Calculated properties

According to SCAN+rVV10, Bi2SeO6 in Ccce (remark: doubtful: it includes the strain energy of another functional's geometry) has a formation enthalpy of -1.11 eV per atom.
At the DFT (r2SCAN) level, Sc3Rh2In3 in P-62m shows a formation enthalpy of -0.77 eV per atom.
At the PET-OMAD-S (machine-learned potential) level, BiHf<sub>6</sub>HgPb in P-6 shows a formation enthalpy of -0.12 eV per atom.
According to hybrid DFT (HSE06), Sn5HgSe6 in C2/m (remark: doubtful: it includes the strain energy of another functional's geometry) has a formation enthalpy of -0.34 eV per atom.
According to r²SCAN+rVV10, Cu<sub>8</sub>Fe in I4/mmm (remark: not the ground state; doubtful: it includes the strain energy of another functional's geometry) has a formation enthalpy of 0.09 eV per atom.
According to optPBE-vdW, FeSc<sub>4</sub>Te in C2/c (remark: doubtful: it includes the strain energy of another functional's geometry) has a formation enthalpy of -0.49 eV per atom.
At the BEEF-vdW level, AlGa<sub>2</sub>P<sub>3</sub>Si<sub>3</sub> in Cm shows a formation enthalpy of -0.30 eV per atom.
According to r²SCAN+SOC, Ba<sub>3</sub>CaSr<sub>3</sub> in P6<sub>3</sub>/m (remark: doubtful: it includes the strain energy of another functional's geometry) has a formation enthalpy of 0.02 eV per atom.
According to DFT-LDA, Ba4Sr8Mg3In in I4mm (remark: doubtful: it includes the strain energy of another functional's geometry) has a formation enthalpy of -0.02 eV per atom.
At the hybrid DFT (HSE06) level, CsRb2In9 in I-4m2 (remark: doubtful: it includes the strain energy of another functional's geometry) shows a formation enthalpy of -0.18 eV per atom.
According to DFT (r2SCAN), ordered CuIn<sub>0.5</sub>Al<sub>0.5</sub>S<sub>2</sub> in I-42m has a formation enthalpy of -0.81 eV per atom.
According to MACE-MPA-0 (machine-learned potential), Zr4Ta2Si5 in C2/m has a formation enthalpy of -0.42 eV per atom.
At the BEEF-vdW level, Ag<sub>3</sub>AuCu<sub>2</sub>Ga<sub>4</sub> in Amm2 (remark: doubtful: it includes the strain energy of another functional's geometry) shows a formation enthalpy of 0.02 eV per atom.
According to DFT (r2SCAN), Ba5CaMg4 in P4/mmm has a formation enthalpy of -0.03 eV per atom.
At the TM level, NbNiSi<sub>2</sub> in P4/nmm (remark: doubtful: it includes the strain energy of another functional's geometry) shows a formation enthalpy of -0.71 eV per atom.
According to PET-OMat-S (machine-learned potential), ordered Ca<sub>2</sub>Au<sub>3</sub>InAl<sub>0.5</sub>Ga<sub>3.5</sub> in I-42m has a formation enthalpy of -0.52 eV per atom.
At the TM level, B<sub>12</sub>Hf in Fm-3m shows a formation enthalpy of -0.21 eV per atom.
At the BLYP level, Ge<sub>2</sub>HfNi in P4/nmm (remark: doubtful: it includes the strain energy of another functional's geometry) shows a formation enthalpy of -0.28 eV per atom.
At the PET-OMAD-S (machine-learned potential) level, GaMg<sub>2</sub>SnSr<sub>2</sub> in P2<sub>1</sub>/m shows a formation enthalpy of -0.46 eV per atom.
At the PET-OMAD-S+D3(BJ) (machine-learned potential) level, ordered Cs<sub>2</sub>Te<sub>2.5</sub>Se<sub>0.5</sub> in Cm shows a formation enthalpy of -0.76 eV per atom.
At the SG4 level, CGe<sub>5</sub>Pb<sub>2</sub>Si<sub>4</sub> in R3 (remark: doubtful: it includes the strain energy of another functional's geometry) shows a formation enthalpy of 0.28 eV per atom.
At the DFT (r2SCAN) level, AgAu<sub>2</sub>Mg<sub>3</sub>Pt<sub>2</sub> in R-3m shows a formation enthalpy of -0.39 eV per atom.
At the hybrid DFT (HSE06) level, PtTeY<sub>2</sub> in R-3m (remark: doubtful: it includes the strain energy of another functional's geometry) shows a formation enthalpy of -1.45 eV per atom.
At the DFT (PBEsol) level, CoGa<sub>5</sub>Ir<sub>6</sub> in Immm shows a formation enthalpy of -0.30 eV per atom.
At the MS-B86bl level, CoMo<sub>3</sub>Ni<sub>2</sub>Si<sub>3</sub> in Imm2 (remark: doubtful: it includes the strain energy of another functional's geometry) shows a formation enthalpy of 0.07 eV per atom.
At the PET-OMAD-S (machine-learned potential) level, Hg3Zn2Te5 in Imm2 shows a formation enthalpy of -0.23 eV per atom.
According to hybrid DFT (HSE06), PtSe<sub>6</sub>Sn<sub>2</sub> in R-3 (remark: doubtful: it includes the strain energy of another functional's geometry) has a formation enthalpy of -0.45 eV per atom.
At the rSCAN level, BeCuSeTe in Cc shows a formation enthalpy of -0.36 eV per atom.
According to WC, TiVO4 in C2221 (remark: doubtful: it includes the strain energy of another functional's geometry) has a formation enthalpy of -2.83 eV per atom.
At the DFT (PBEsol) level, Cd<sub>4</sub>LaMg<sub>2</sub>Y in P4/mmm shows a formation enthalpy of -0.34 eV per atom.
At the DFT (r2SCAN) level, BaLa<sub>2</sub>O<sub>2</sub> in I4/mmm shows a formation enthalpy of -2.46 eV per atom.
According to SevenNet-l3i5 (machine-learned potential), MoNbS<sub>3</sub>Se in Cm (remark: doubtful: it includes the strain energy of another functional's geometry) has a formation enthalpy of -0.89 eV per atom.